Compound; Space group; Case; Functional; Remark; Result
AlMo2W; P42/mmc, tetragonal; -; PBEsol; -; density of electronic states g(E) within roughly 0.4 eV on either side of the Fermi level 0.420 states/eV per atom
PtIr2; P-3m1, trigonal; nickel substituting for platinum (Ni_Pt), 1 in 9; r²SCAN; -; density of electronic states g(E) within roughly 0.4 eV on either side of the Fermi level 1.125 states/eV per atom
Mn3Ir2Se8; C2/m; -; HSE06; not the ground state; "density of electronic states g(E) within roughly 0.4 eV on either side of the Fermi level 0.169 states/eV per atom; DOS spin polarization near E_F 83.57 %; maximum site-projected spin moment 4.638 μ_B"
Nb4Ta2As3P3; P1, triclinic; hafnium substituting for niobium (Hf_Nb) (site 3 of 4), 1 in 16; r²SCAN; -; density of electronic states g(E) within roughly 0.4 eV on either side of the Fermi level 0.285 states/eV per atom
ordered Sc3SiTe1.5Se0.5; P-1, triclinic; neutral tellurium vacancy (V_Te) (site 2 of 2), 36-atom cell; rev-vdW-DF2; -; density of electronic states g(E) within roughly 0.4 eV on either side of the Fermi level 0.463 states/eV per atom
Mo2WNbSe8; Cm, monoclinic; neutral tungsten antisite on the molybdenum site (W_Mo) (site 2 of 2), 24-atom cell; optB88-vdW; -; density of electronic states g(E) within roughly 0.4 eV on either side of the Fermi level 0.338 states/eV per atom
Al3Pu; Pm-3m, cubic; -; PBEsol; -; "density of electronic states g(E) within roughly 0.4 eV on either side of the Fermi level 1.066 states/eV per atom; maximum site-projected spin moment 4.826 μ_B"
SnNi2Sc5; Fmmm, orthorhombic; neutral scandium vacancy (V_Sc) (3-fold site), 32-atom cell; r²SCAN; -; density of electronic states g(E) within roughly 0.4 eV on either side of the Fermi level 0.985 states/eV per atom
LiBa3Ta2O9; P-3m1; -; r²SCAN+SOC; -; density of electronic states g(E) within roughly 0.4 eV on either side of the Fermi level 0.636 states/eV per atom
Ti4HfN4; I4/m, tetragonal; neutral titanium vacancy (V_Ti), 36-atom cell; r²SCAN; -; density of electronic states g(E) within roughly 0.4 eV on either side of the Fermi level 0.404 states/eV per atom
Al8Hf3Sc; Cm, monoclinic; -; PBEsol; -; density of electronic states g(E) within roughly 0.4 eV on either side of the Fermi level 0.370 states/eV per atom
6R-TaSe2; R3m, rhombohedral; tellurium substituting for selenium (Te_Se) (site 1 of 4), 1 in 16; HSE06+D3(BJ); doubtful: the cells may differ in a second way, such as a distortion that only some of them made, so their differences needn't come from the stated change; density of electronic states g(E) within roughly 0.4 eV on either side of the Fermi level 0.382 states/eV per atom
Ni3Pd3Co2; Cm, monoclinic; copper substituting for palladium (Cu_Pd) (next to 4 Co, 5 Ni and 3 Pd), 1 in 9; r²SCAN; -; "density of electronic states g(E) within roughly 0.4 eV on either side of the Fermi level 0.997 states/eV per atom; DOS spin polarization near E_F -70.63 %; total spin magnetic moment of the cell 20.96 μ_B; maximum site-projected spin moment 2.126 μ_B"
FeAlGe; P4/nmm; -; PBEsol; -; density of electronic states g(E) within roughly 0.4 eV on either side of the Fermi level 0.662 states/eV per atom
Ga4Ni3RhY2; C222, orthorhombic; cobalt substituting for nickel (Co_Ni) (4-fold site), 1 in 9; PBEsol; -; density of electronic states g(E) within roughly 0.4 eV on either side of the Fermi level 0.613 states/eV per atom
B6C; R-3m; Ga substituting for C, 25% Ga; PBEsol; doubtful: the average over energy may be far from the value at the Fermi level itself, and can even change the other way; density of electronic states g(E) within roughly 0.4 eV on either side of the Fermi level 0.146 states/eV per atom